DFT results

## Mg₂YSnN (P4/mmm, tetragonal), neutral missing yttrium atom, periodic cell with 30 atoms
BEEF-vdW results
average DOS within approximately ±0.4 eV of the Fermi level: 0.309 states/eV per atom

## barium trisulfide (100) surface (Aea2, orthorhombic), 10.3-Å-thick slab
r2SCAN+SOC results
surface energy γ: 0.30 J m-2

## Ni₅GaSe₈ (I-4m2, tetragonal), phosphorus atom occupying a selenium lattice site (next to 1 Ga and 3 Ni), on 1 of 16 sublattice sites
DFT-PBEsol results
average DOS within approximately ±0.4 eV of the Fermi level: 0.603 states/eV per atom

## CoAu₈ (100) surface (I4/mmm, tetragonal), 4.3-Å-thick slab
DFT-PBEsol results
remark: not the ground state
net magnetization: 0.23 μB/atom

## BaSrCu₂Ge₆ (Amm2, orthorhombic)
DFT-r2SCAN results
polycrystalline transverse sound velocity: 2.439 km/s
elastic-constant Debye temperature TD: 294.8 K

## KCaAs (P4/nmm), (100) surface, 7.6 Å film
HSE03 results
calculated bandgap energy: 1.13 eV

## tantalum disilicide (P3₂12, trigonal), magnesium atom occupying a tantalum lattice site, on 1 of 9 sublattice sites
OFR2 results
remark: doubtful: it includes the strain energy of another functional's geometry
substitution energy E_sub: 2.60 eV

## Sc₅CuSe₆S₂ (R3m, rhombohedral)
DFT (LDA) results
remark: doubtful: it includes the strain energy of another functional's geometry
formation energy referenced to the F-43m phases of Sc₅CuS₈ and Sc₅CuSe₈: 1.913 meV per atom

## YPdGa₂ (010) surface (Cmcm, orthorhombic), 15.0-Å-thick slab
vdW-DF3-opt1 results
work function φ: 3.54 eV

## Pt₃AuZn₄ (110) surface (P4/mmm, tetragonal), 10.1-Å-thick slab
DFT-HSE06 results
calculated bandgap energy: 0.00 eV

## WSe3O12 (R-3)
SevenNet-l3i5 (machine-learned potential) results
polycrystalline transverse sound velocity: 4.210 km/s
elastic-constant Debye temperature TD: 624.7 K

## PbF3, (001) film, about 9 Å thick, with Cl for the outermost F
DFT-HSE06 results
E_vac − E_CBM: 5.18 eV